Calculated properties

We ran r2SCAN+rVV10 on Li replacing Zn (LiZn) in monoclinic Mg$_{2}$ZnO$_{3}$ (space group P2/m) (substitution level 1/8) (remark: doubtful: it includes the strain energy of another functional's geometry) and found that its substitution energy is 0.36 eV.

When P replacing S (PS) in 3R-Nb$_{2}$CS$_{2}$ (substitution level 1/14) is calculated with r2SCAN+D3(BJ), the substitution energy is 1.79 eV.